First-principles data

LDA gives Ni<sub>4</sub>In<sub>2</sub>Sn<sub>5</sub>Bi [#111] (remark: doubtful: it includes the strain energy of another functional's geometry) an E<sub>mix</sub> (ref. Ni<sub>2</sub>InSn<sub>3</sub> and Ni<sub>2</sub>InBi<sub>3</sub>, both P42/mcm) of 18.51 meV per atom.